{"compound": "monoclinic hafnia", "space_group": "P21/c", "system": "Pd on the Hf site, net spin 1 μB at charge -1 and 0 μB at charge -2, in a metastable form at charge -1", "method": "DD-r2SCAN", "remark": "a lower electronic state was found; the host also self-traps holes; such values missed their lab check", "vertical emission energy for recombination of a valence band hole with the defect in charge state -2 [eV]": 1.42, "E_abs for hole photoemission to the valence band from q = -1 (vertical) [eV]": 4.23}